Computed values

compound  space group  functional  result
monoclinic Au<sub>2</sub>ScZr  Pm  r2SCAN meta-GGA  interband ε2 (0.5 eV) 43; interband ε2 (0.75 eV) 51; interband ε2 (1 eV) 38; interband ε2 (1.25 eV) 30; interband ε2 (1.5 eV) 25; interband ε2 (2 eV) 18
rhombohedral AlAu<sub>6</sub>Ba<sub>2</sub>Bi  R-3m  r2SCAN meta-GGA  interband ε2 (3 eV) 8.9; interband ε2 (5 eV) 4.9
Mg3Ag2Ga  P4/mmm  r2SCAN meta-GGA  interband ε2 (3 eV) 5.9; interband ε2 (5 eV) 1.9
monoclinic Bi<sub>5</sub>Ge<sub>2</sub>Sr<sub>4</sub>  P2/m  r²SCAN+rVV10  interband ε2 (0.5 eV) 52; interband ε2 (0.75 eV) 34; interband ε2 (1 eV) 25; interband ε2 (1.25 eV) 20; interband ε2 (1.5 eV) 18; interband ε2 (2 eV) 13